First-principles data

Tl4Os3TaO12 in No. 5; HSE; theoretical energy gap 0.05 eV
orthorhombic perovskite NdRhO3; r²SCAN (remark: 4f levels left out); theoretical energy gap 0.90 eV
germanium(IV) nitride in No. 164; HSE; theoretical energy gap 3.59 eV
NiN2O2F4 in No. 12; HSE; theoretical energy gap 2.44 eV